Q: What does PET-OMAD-S (machine-learned potential) give for Al$_2$CTe (P$\bar{4}$m2)?
A: The modulus of rigidity (Hill average) is 46.67 GPa, the VRH Young's modulus is 119.5 GPa, the second-order elastic constant C$_{11}$ is 178.4 GPa, the second-order elastic constant C$_{12}$ is 30.27 GPa, the second-order elastic constant C$_{13}$ is 64.88 GPa and the second-order elastic constant C$_{33}$ is 139.2 GPa.

Q: What does PET-OMat-S (machine-learned potential) give for cadmium mercury zinc telluride (Cd$_2$HgZnTe$_4$) (Cm)?
A: The modulus of rigidity (Hill average) is 14.67 GPa, the VRH Young's modulus is 38.71 GPa, the VRH Poisson's ratio is 0.319, the longitudinal wave speed c$_L$ in a polycrystal is 3.038 km/s, the v$_t$ (polycrystal) is 1.565 km/s and the θ$_D$ from elastic constants is 160.0 K.

Q: What does MACE-MPA-0 (machine-learned potential) give for intermetallic Sc$_2$NbZn (P4/mmm)?
A: The modulus of rigidity (Hill average) is 32.45 GPa, the VRH Young's modulus is 86.22 GPa, the second-order elastic constant C$_{11}$ is 128.0 GPa, the second-order elastic constant C$_{12}$ is 46.90 GPa, the second-order elastic constant C$_{13}$ is 75.87 GPa and the second-order elastic constant C$_{33}$ is 100.3 GPa.

Q: What does MACE-MPA-0 (machine-learned potential) give for intermetallic Mn$_4$Fe$_3$Ni (Fmm2)?
A: The modulus of rigidity (Hill average) is 93.30 GPa, the VRH Young's modulus is 241.0 GPa, the Γ-point frequency of the computational cell's topmost phonon branch is 238.2 cm^-1, the ΔH$_{mix}$ relative to MnFe (Pmmn) and MnNi (Pmmn) is 15.88 meV per atom, the VRH Poisson's ratio is 0.291 and the longitudinal wave speed c$_L$ in a polycrystal is 6.044 km/s.

Q: What does PET-OMAD-S (machine-learned potential) give for barium zinc silver silicide (BaZn$_2$AgSi) (I4mm)?
A: The modulus of rigidity (Hill average) is 14.81 GPa, the VRH Young's modulus is 40.83 GPa, the second-order elastic constant C$_{11}$ is 100.2 GPa, the second-order elastic constant C$_{12}$ is 25.90 GPa, the second-order elastic constant C$_{13}$ is 56.11 GPa and the second-order elastic constant C$_{33}$ is 53.96 GPa.

Q: What does GGA-PBEsol give for Zn$_2$La$_2$CuAgP$_4$ (Cm)?
A: The modulus of rigidity (Hill average) is 30.39 GPa, the VRH Young's modulus is 82.07 GPa, the VRH Poisson's ratio is 0.350, the longitudinal wave speed c$_L$ in a polycrystal is 4.679 km/s, the v$_t$ (polycrystal) is 2.247 km/s and the θ$_D$ from elastic constants is 279.8 K.

Task: estimate the PET-OMAD-S (machine-learned potential) result for lutetium indium tungsten oxide (Lu$_5$InWO$_{12}$) (P1).
Answer: modulus of rigidity (Hill average) 49.89 GPa, VRH Young's modulus 131.5 GPa, VRH Poisson's ratio 0.318, longitudinal wave speed c$_L$ in a polycrystal 4.479 km/s, v$_t$ (polycrystal) 2.314 km/s and θ$_D$ from elastic constants 329.6 K

Q: What does MACE-MPA-0 (machine-learned potential) give for Ce$_2$TeH$_4$ (R$\bar{3}$m)?
A: The modulus of rigidity (Hill average) is 44.94 GPa, the VRH Young's modulus is 107.3 GPa, the second-order elastic constant C$_{11}$ is 131.4 GPa, the second-order elastic constant C$_{12}$ is 30.59 GPa, the second-order elastic constant C$_{13}$ is 21.23 GPa and the second-order elastic constant C$_{33}$ is 119.1 GPa.